DFT results

MnNbRuTi (F4̄3m, cubic), (110) face, film thickness 6.5 Å | DFT (PBEsol) | net magnetization: 0.29 μ_B/atom
NiRh₃ (Pmmm, orthorhombic), (110) face, film thickness 4.3 Å | DFT-LDA (remark: doubtful: the smearing may have much effect on the result) | net magnetization: 0.04 μ_B/atom
Ti2CoCu (P4mm), (110) surface, 8.6 Å film | DFT (PBEsol) | net magnetization: 0.00 μ_B/atom
FeCoNi3 (I4mm), (110) surface, 6.9 Å film | DFT (PBEsol) | net magnetization: 1.26 μ_B/atom